First-principles data

Crystal	Space group	System	Method	ΔH_sol(F on N site) [eV]	Enthalpy of solution of F substituting for N at the solubility limit [eV]	ΔV per F-for-N substitution [Å^3]
Zr2TiN3	Immm	dilute F solute	DFT-PBEsol	-2.90	1.48	4.0
Ti₅Sn₂N₃	No. 166	dilute limit of F doping	DFT-r2SCAN	-3.13	1.50	4.7
Ti2SiN	P63/mmc	dilute F solute	DFT-r2SCAN	-1.39	3.07	3.3
InHf3N2	P63/mmc	dilute F solute	DFT-r2SCAN	-2.59	2.40	5.3
YMoN₂	No. 62	dilute limit of F doping	DFT-r2SCAN	-3.90	1.22	3.1
MgTa₂N₃	No. 193	dilute limit of F doping	DFT-r2SCAN	-1.61	4.14	4.0